First-principles data

Within DFT-LDA, a neutral Tl-on-Cs antisite in Cs2TlMnCl6 (Fm-3m) (40-atom cell) is found to have an average DOS within approximately ±0.4 eV of the Fermi level of 0.179 states/eV per atom, a spin polarisation of the electronic states near the Fermi level of 99.76 %, a total magnetic moment per cell of 16 μ_B and a maximum site-projected spin moment of 3.687 μ_B. Within SOGGA11, Mo5 Nb1 Ti2 (#139) is found to have an average DOS within approximately ±0.4 eV of the Fermi level of 0.988 states/eV per atom. Within WC, TiAl2 (P2/m) is found to have an average DOS within approximately ±0.4 eV of the Fermi level of 0.484 states/eV per atom. Within DFT (PBEsol), the Mn_{Ru} defect in B2 Ir1 La1 Ru1 (#119) (with 20% manganese) is found to have an average DOS within approximately ±0.4 eV of the Fermi level of 0.487 states/eV per atom. Within r2SCAN meta-GGA, the v_{Ga}^0 defect in Au1 Ga1 Mg2 Sr1 (#107) (supercell size: 25 atoms) is found to have an average DOS within approximately ±0.4 eV of the Fermi level of 0.498 states/eV per atom. Within PBEsol+SOC, C4 Ga1 Ti8 (#87) is found to have an average DOS within approximately ±0.4 eV of the Fermi level of 0.616 states/eV per atom. Within r2SCAN+rVV10, the Cu_{Ni}^0 defect in Cu5 Ni1 (#38) (supercell size: 36 atoms) is found to have an average DOS within approximately ±0.4 eV of the Fermi level of 0.444 states/eV per atom. Cu substituting for Fe (site 3 of 3) in Mn3Fe5 (R-3m) (20% Cu) was studied in BLYP, where its average DOS within approximately ±0.4 eV of the Fermi level equals 1.387 states/eV per atom, its spin polarisation of the electronic states near the Fermi level equals 4.18 %, its total magnetic moment per cell equals 4.256 μ_B and its maximum site-projected spin moment equals 1.470 μ_B.